DFT results

Within r2SCAN, YCuTh$_{2}$O$_{5}$Se [P4/nmm, No. 129] is found to have a density of 8.37 g/cm^3, an energy relative to competing phases of 14 meV per atom and a cohesive energy E$_{c}$ of 7.03 eV/atom.

NbMo$_{4}$As$_{4}$ [I4/m, No. 87] was studied in r2SCAN, where its density equals 8.30 g/cm^3, its energy relative to competing phases equals 3 meV per atom, its cohesive energy E$_{c}$ equals 4.90 eV/atom and its density of states at the Fermi energy equals 0.30 per eV per atom.